compound & symmetry & case & theory & energy of formation [eV per atom] \\
\hline
Sc3InN4 & C2/m & C2/m order with 42% unlike pairs & GGA-PBE & -1.33 \\